Computed values

amorphous indium gallium zinc oxide with an atomic ratio of In:Ga:Zn = 10:1:1, In atom (bonded to 6 O; 3.75 Å from the defect) at an O vacancy holding one H (charge +1; as H on metal; the missing O was bonded to 2 Ga and 1 Zn; nearest metals Ga at 1.8 Å, Zn at 1.9 Å, Ga at 2.8 Å, Ga at 3.2 Å and In at 3.5 Å) / HSE06 on r2SCAN geometries (remark: such values missed their lab check, which had only other elements; a learned potential made the glass; the sign means little, as η is near 1) / ¹¹⁵In quadrupolar coupling constant C_Q -103 MHz
aqueous cleavage of the Ge-Ge bond of Ge(OGeH3)3-GeH3 (a cluster model of germanium under its native oxide) by HF, 3 further explicit waters, etchant at 1 mol/L, associative path / ωB97M-V/C-PCM//B3LYP-D4 (remark: this method missed its lab check; ωB97M-V's barriers for Ge and SiGe are far above those from measured etch rates) / activation free energy at 25 °C (largest rise from the reactants or any earlier minimum) 170.5 kJ mol⁻¹ / lg(k/s⁻¹) per bond from Eyring theory at 25 °C and c(etchant) = 1 mol/L -17.1
rearranged form of fluorinated wurtzite ZnO(10-10), with F, recoil ejection of F from the surface, kick along the outward normal to the F atom, which has 3 F-Zn bonds to the surface and lies 1.93 Å below the highest atom, 1.34 nm² cell at 0 K / r2SCAN molecular dynamics (remark: not checked against measurements; from the kinematics of one elastic head-on hit from behind, so not a sputtering threshold) / lowest helium ion kinetic energy that can impart the threshold recoil 12.3 eV / lowest neon ion kinetic energy that can impart the threshold recoil 7.06 eV / lowest argon ion kinetic energy that can impart the threshold recoil 8.07 eV / lowest krypton ion kinetic energy that can impart the threshold recoil 11.7 eV / lowest xenon ion kinetic energy that can impart the threshold recoil 16.0 eV / minimum electron kinetic energy needed to reach the recoil threshold 57.8 keV
*Ta(NH3)F5 → *Ta(NH2)(HF)F4 on ε-TaN(10-11) (N-terminated) / harmonic transition-state theory on rev-vdW-DF2 (remark: this method missed its lab check on barriers; the barrier may be far too high, as the path may not begin at the reactant's lowest pose; only an estimate, as no saddle converged) / log10 of the reverse rate coefficient in s⁻¹ at 300 °C 0.0
cleavage of the Sn–O bond by H2O2 (O–O bond retained) in water for the Sn(OH)3-OSn(OH)3 cluster model of SnO2, 3 further explicit waters, etchant at 1 mol/L, a path on which the metal first binds the new group / PBE0-D3(BJ)/SMD//B3LYP-D4 (remark: this method missed its lab check; the metal has fewer neighbors than in many solids, so may react far more easily than its film; the metal may hold too few waters; ωB97M-V's barriers on metals are below measured ones; forms with a further bridge, which can be much lower, were left out) / activation free energy at 25 °C (largest rise from the reactants or any earlier minimum) 37.6 kJ mol⁻¹ / lg(k/s⁻¹) per bond from Eyring theory at 25 °C and c(etchant) = 1 mol/L 6.2
surface reaction N2O* → NO* + N* on the (110) face of molybdenum with 1.1 preadsorbed C6H5CH3 per nm², 1.75 nm² cell / harmonic transition-state theory on RPBE//rev-vdW-DF2 (remark: an adsorbed state may be short-lived; it may split as it lands) / log10 of the forward rate coefficient in s⁻¹ at 200 °C 12.8 / log10 of the forward rate coefficient in s⁻¹ at 300 °C 12.8 / log10 of the forward rate coefficient in s⁻¹ at 400 °C 12.8
gas-phase ion-pair formation e⁻ + WCl5(OtBu) → WCl5⁻ + OtBu⁺ (rearranged) + e⁻ / PBE0-D3(BJ)//ωB97X-D3(BJ) (remark: not checked against measurements) / reaction threshold energy from thermochemistry at 0 K 5.54 eV
the reaction CH3CH2CHC* → CH3CHCHC* + H* on Rh(100) / harmonic transition-state theory on RPBE//rev-vdW-DF2 / log10 of the forward rate coefficient in s⁻¹ at 200 °C 7.5 / log10 of the forward rate coefficient in s⁻¹ at 300 °C 8.5 / log10 of the forward rate coefficient in s⁻¹ at 400 °C 9.1 / log10 kb (s⁻¹ per site, unit coverages) at 300 °C 7.4